First-principles data

When the reaction Rh(acac)(CO)2(g) + 3 N2H4(g) → Rh(s) + 4 CO(g) + 7/2 H2(g) + 3 N2(g) + 3 CH4(g) (acac: acetylacetonate) is calculated with ωB97M-V with measured sublimation enthalpies (remark: this method missed its lab check), the reaction enthalpy at 298 K is -2.89 eV. When the reaction MoI4(g) + Si3H8(g) → MoSi2(s) + SiI4(g) + 4 H2(g) is calculated with ωB97M(2) with measured sublimation enthalpies and rev-vdW-DF2's formation energy of the solid (remark: the same calculation in ωB97M-V missed its lab check), the reaction enthalpy at 298 K is -4.36 eV. When the reaction Ti(N(CH3)2)3Cp(g) + 3/2 [AlI3]2(g) + 11/2 H2(g) → Al3Ti(s) + 3 CH3NCH2(g) + 5/2 C2H4(g) + 9 HI(g) is calculated with CCSD(T) with measured sublimation enthalpies and rev-vdW-DF2's formation energy of the solid, the reaction enthalpy at 298 K is 13.99 eV. When the reaction Ru(PF3)5(g) + 5/2 O2(g) → Ru(s) + 5 POF3(g) is calculated with ωB97M-V with measured sublimation enthalpies (remark: this method missed its lab check), the reaction enthalpy at 298 K is -12.37 eV. We ran ωB97M(2) with measured sublimation enthalpies and rev-vdW-DF2's formation energy of the solid on the reaction Ni(iPr-dad)2(g) + Si2H6(g) → NiSi2(s) + iPr-dad(g) + CH3CHCH2(g) + CH2CCH2(g) + 2 HCN(g) + 5 H2(g) (iPr-dad: 1,4-diisopropyl-1,4-diazabutadiene) (remark: the same calculation in ωB97M-V missed its lab check) and found that its reaction enthalpy at 298 K is 3.74 eV. When the reaction Ru(C6H6)(chd)(g) + Al(CH3)3(g) + 3/14 H2(g) → RuAl(s) + chd(g) + 8/7 C6H6(g) + 15/7 CH4(g) (chd: 1,3-cyclohexadiene) is calculated with CCSD(T) with measured sublimation enthalpies and rev-vdW-DF2's formation energy of the solid, the reaction enthalpy at 298 K is -2.81 eV. We ran CCSD(T) with measured sublimation enthalpies and rev-vdW-DF2's formation energy of the solid on the reaction Ta(CH3)3Cl2(g) + 2 SiCl4(g) + 13/2 H2(g) → TaSi2(s) + 3 CH4(g) + 10 HCl(g) and found that its reaction enthalpy at 298 K is 3.32 eV. When the reaction MoO2(acac)2(g) → Mo(s) + 2 C2H2(g) + 6 CO(g) + 5 H2(g) (acac: acetylacetonate) is calculated with ωB97M-V with measured sublimation enthalpies (remark: this method missed its lab check), the reaction enthalpy at 298 K is 10.43 eV. We ran CCSD(T) with measured sublimation enthalpies and rev-vdW-DF2's formation energy of the solid on the reaction 3 Rh(CH2CHCH2)3(g) + 8 SiH2I2(g) → Rh3Si4(s) + 4 SiI4(g) + 9 CH3CHCH2(g) + 7/2 H2(g) and found that its reaction enthalpy at 298 K is -11.75 eV. We ran ωB97M(2) with measured sublimation enthalpies and rev-vdW-DF2's formation energy of the solid on the reaction WOF4(g) + 5 SiH3N(CH3)2(g) → WSi2(s) + 5 CH3NCH2(g) + 2 SiF2(g) + SiO(g) + 10 H2(g) (remark: the same calculation in ωB97M-V missed its lab check) and found that its reaction enthalpy at 298 K is 6.63 eV. We ran ωB97M(2) with measured sublimation enthalpies on the reaction Al(CH3CH(CH2)CH3)3(g) + 1/2 [NiCl2]2(g) → Ni(s) + Al(CH3CH(CH2)CH3)Cl2(g) + 2 CH3C(CH2)CH3(g) + H2(g) (remark: the same calculation in ωB97M-V missed its lab check) and found that its reaction enthalpy at 298 K is -1.27 eV. We ran ωB97M(2) with measured sublimation enthalpies on the reaction Ir(C2H4)2(acac)(g) + 5/2 H2(g) → Ir(s) + 2 C2H4(g) + 2 CO(g) + 3 CH4(g) (acac: acetylacetonate) (remark: the same calculation in ωB97M-V missed its lab check) and found that its reaction enthalpy at 298 K is -0.49 eV.